Simulation summary

Q: What does optB88-vdW//rev-vdW-DF2 give for the dissociation of adsorbed SiH3CH3 into adsorbed SiH2CH3 and H on W-covered, Si-terminated tetragonal WSi2(112) (18.5 W nm⁻²) (1.24 nm² of surface per periodic cell) (remark: the same calculation in rev-vdW-DF2 missed its lab check on clean surfaces' barriers; the barrier may be far too high, as the path may not begin at the reactant's lowest pose; the layer is metastable; the barrier may be far too high, as the top wasn't joined to the reactant; no saddle, as the path falls straight to the products)?
A: The E_max(proposed path) − E(gas-phase reactant) is -2.22 eV.

Task: estimate the LC-ωPBE-D3(BJ)/SMD//B3LYP-D4 result for the aqueous cleavage of the Si-O bond of Si(CH=CH2)(CH3)2-OSiH3 (a cluster model of a silylated oxide or low-k film) by OH⁻ (associative pathway, 3 additional explicit waters, etchant concentration 1 mol/L) (remark: this method missed its lab check).
Answer: complexation free energy at 25 °C (reactant complex minus separated reactants) 37.4 kJ/mol, ΔG_TS1 relative to the sum of the isolated reactants (Si–O bond making, T = 25 °C) 71.0 kJ/mol, relative Gibbs energy of the intermediate adduct (25 °C, separated reactants taken as zero) 63.6 kJ/mol, Gibbs energy at 25 °C of the second transition state, where the silicon–oxygen bond breaks, referenced to infinitely separated reactants 69.3 kJ/mol and G(product complex) − G(separated reactants) at 25 °C 5.0 kJ/mol

Task: estimate the r2SCAN+rVV10 result for the band of the bend of CH bonded to two C and Ru (mixed with the C-C stretch of CH3 bonded to C; C-C stretch of CH2 bonded to C and Ru; the higher in wavenumber of 2 such; one mode per cell) at the reacting site after the step O-H* + Ru(EtCp)(dmpd) → O-Ru(dmpd)* + EtCpH (dmpd = 2,4-dimethylpentadienyl) on SiO2(101) (α-cristobalite, 4.9 single silanols/nm²) (cell covering 1.6 square nanometres) (remark: such values missed their lab check in r2SCAN+rVV10; the product may have lower forms).
Answer: harmonic frequency ω 1210 1/cm

Task: estimate the r²SCAN result for a pair made of an interstitial Li atom and an Y dopant on a Hf site in monoclinic HfO2 (charge state 0).
Answer: Bader charge on a single O atom at 4.2 Å from the defect centre -1.31 e, Bader charge on a single Hf atom at 4.6 Å from the defect centre 2.62 e and Bader charge on a single O atom at 6.4 Å from the defect centre -1.35 e

Task: estimate the HSE06 on r2SCAN geometries (VASP) result for N solute atom at an Se lattice site near the I2 SF on (0001) of hexagonal CdSe [P6_3mc, hexagonal] (charge state -1) (remark: not checked against measurements; uncertain by about 0.01 eV from the potential step across the fault).
Answer: dopant segregation energy at the site closest to the fault plane, taken from the side of the polar fault with the lower dopant energy, negative values meaning segregation is favored 0.034 eV and dopant segregation energy at the most favorable site near the fault, taken from the side of the polar fault with the lower dopant energy, negative values meaning segregation is favored 0.013 eV

Task: estimate the r2SCAN with HSE06 band edges result for a K dopant on a Sr site in cubic SrTiO3 (remark: the perfect host is probably unstable at 0 K; a further charge may be stable; this method missed its lab check).
Answer: sole stable charge state -1 e

Task: estimate the B3LYP-D4/C-PCM result for AcOOH-mediated oxidation of the silicon model compound SiF3–SiH(SiH3)2 at its Si–Si bond in water (explicit solvation by 3 extra waters, 1 molar etchant, oxidation in more than one elementary step) (remark: this method missed its lab check).
Answer: free energy rise between the two structures that determine the ωB97M-V barrier (25 °C) 36.1 kJ/mol

Q: What does r²SCAN give for an O vacancy near the SiO2 interface on the polar faces of 4H-SiC (model 3) (3.8 Å into the amorphous SiO2 from interface 1, the Si face, (0001), of 4H-SiC against SiO2, at a site bonded to 2 Si, Fermi level at the VBM of 4H-SiC, against O2 molecules) (remark: one site in one model; includes a wider rearrangement of the stack; the carrier is trapped on other atoms nearby; its rebonding leaves an atom further out short of a bond; not checked against measurements)?
A: The defect formation energy in charge state +1 is 5.50 eV.

Task: estimate the DD-r2SCAN result for a pair made of a N monovacancy and a Hf dopant on a Si site in β-Si3N4 (at the N site with 3 Si neighbors (average distance 1.73 Å), spin moment 0 μB in the +3 charge state and 1 μB in the +2 charge state, with the +2 charge state in a metastable structure) (remark: one charge is never the lowest (negative U); one vibration describes it poorly; such barriers missed their lab check, and real ones can be far lower).
Answer: ΔE_b for hole capture, q = +2 (classical, from potential energy curves along the configuration coordinate) 0.12 eV and Marcus barrier for hole capture in charge state +2 0.11 eV

Q: What does B3LYP-D4/C-PCM give for the second saddle point on the path by which F⁻ cleaves the Hf–O bond of the HfO2 model compound HfF3-OHf(OH)3 in water (3 further explicit waters, etchant at 1 mol/L, a path on which the metal first binds the new group; at this point: Hf-O breaks)?
A: The Hf-O bond distance (bond to the leaving group) is 3.253 Å and the imaginary frequency magnitude is 98 1/cm.

Task: estimate the ωB97M-V//ωB97X-D3(BJ) result for the gas-phase dissociative electron attachment e⁻ + Cr(CO)5(NCMe) → Cr(CO)4(NCMe)⁻ (rearranged) + CO (NCMe: acetonitrile) (remark: not checked against measurements; the double hybrid and the other functionals disagree).
Answer: thermochemical onset at 0 K 0.34 eV

Q: What does rev-vdW-DF2//r2SCAN+rVV10 give for a neutral N atom on Sb's site in bare GaSb(110) (cell cross-section 1.58 nm² parallel to the surface) (remark: r2SCAN+rVV10 missed its lab check)?
A: The surface segregation energy from the 6th atomic layer, negative if favorable is -0.47 eV, the E_seg (layer 6 → layer 2), negative if favorable is -0.46 eV, the E_seg(6→3), negative = favourable is 0.06 eV and the E_seg(6→4), negative = favourable is -0.09 eV.

Task: estimate the PBEsol result for the polar Pca2₁ phase of Hf0.5Zr0.5O2 with 12.5 cat.% Gd and F on 6.25% of anion sites (zero stress, one Hf14Zr14Gd4O60F4 SQS supercell, coherent switching, oxygen moving across the cation planes, Pbcm pathway) (remark: not checked against measurements).
Answer: ferroelectric switching barrier 140.8 meV per formula unit, energy of the switched state referenced to the as-built state, dopants staying on the same sites 1.9 meV per formula unit and switched charge density along c divided by two (P_s) 64.1 μC cm⁻²

Task: estimate the r2SCAN ΔSCF on r2SCAN+rVV10 geometries result for a surface O atom (bonded to Zn, and to Zr of the adsorbate; 0.6 Å above the adsorbate-free surface's top heavy atom) beside the adsorbed product of the step O-H* + ZrCp(NMe2)3 → O-Zr(C5H5)(NMe2)2* + HNMe2 on hydroxylated (0001) surface of wurtzite ZnO with 5.6 bridging OH groups per nm² (at a coverage of 0.92/nm²) (remark: its lab check passed, but had no case like this; the slab has an unscreened polarization field; the slab's own field lowers the top's lines by roughly 0.2 eV against the substrate's; the product may have lower forms).
Answer: O 1s binding energy (referenced to the vacuum level of the adsorbate-free surface, calibrated to one measured line) 532.33 eV, O 1s BE shift from the substrate signal -0.95 eV and O 1s initial-state shift vs. the substrate line -1.00 eV

Q: What does r²SCAN give for an O atom (bonded to 1 In and 3 Zn; 3.66 Å from the defect) at interstitial H (charge -1; as a hydroxyl; nearest metals Zn at 2.4 Å, Zn at 2.9 Å, In at 2.9 Å, Zn at 2.9 Å and In at 3.0 Å) in amorphous indium zinc oxide with an atomic In:Zn ratio of 1:3 (remark: such values missed their lab check; a learned potential made the glass; it may ionize in a larger cell; metals trap two of the electrons, and in HSE06 such forms are almost never as stable as charge +1; includes a lasting rearrangement of the glass)?
A: The NQCC C_Q for ¹⁷O is -1.54 MHz and the EFG asymmetry parameter η is 0.89.

Task: estimate the HSE06 result for a pair made of a P dopant on a Si site and a F dopant on an O site in zircon-type HfSiO4 (energetically preferred configuration in each charge state) (remark: not checked against measurements).
Answer: lowest principal value of the force dipole tensor at defect charge q = 0 (positive when it dilates the crystal) 0.6 eV, second-largest principal component of the elastic dipole tensor for charge state 0 (positive if the defect expands the lattice) 2.8 eV and maximum eigenvalue of the elastic dipole tensor P_ij for q = 0 (positive = expansive) 8.5 eV